First-principles data

ordered Hf0.5Zr0.5O2 (Pc), Y_Zr–La_Zr center, polar orthorhombic phase, Hf and Zr in alternate (001) planes, charge -1, spin 1/2, about C1 symmetry, nucleus: La with 8 O at 2.29 to 2.94 Å, part of the defect, 2.29 Å from the atom with the most spin | HSE06 (remark: this charge is never the stable one; the isotropic part lacks core polarization) | smallest-magnitude principal value of the ¹³⁹La hyperfine tensor: 78.9 MHz | ¹³⁹La A-tensor principal component (intermediate in magnitude): 79.7 MHz | principal ¹³⁹La hyperfine coupling of largest magnitude: 239 MHz
monoclinic hafnium oxide (P21/c), La_Hf–Al_Hf center, charge -1, spin 1/2, about C1 symmetry, nucleus: La with 8 O at 2.23 to 3.26 Å, part of the defect, 2.47 Å from the atom with the most spin | HSE06 (remark: this charge is never the stable one; the isotropic part lacks core polarization) | smallest-magnitude principal value of the ¹³⁹La hyperfine tensor: 65.3 MHz | ¹³⁹La A-tensor principal component (intermediate in magnitude): 65.8 MHz | principal ¹³⁹La hyperfine coupling of largest magnitude: 127 MHz
monoclinic ZrO2 (P21/c), Ga on Zr's site next to La on Zr's site, charge -1, spin 1/2, about C1 symmetry, nucleus: La with 7 O at 2.24 to 2.52 Å, part of the defect, 4.44 Å from the atom with the most spin | HSE06 (remark: this charge is never the stable one; the isotropic part lacks core polarization) | smallest-magnitude principal value of the ¹³⁹La hyperfine tensor: 64.8 MHz | ¹³⁹La A-tensor principal component (intermediate in magnitude): 65.3 MHz | principal ¹³⁹La hyperfine coupling of largest magnitude: 128 MHz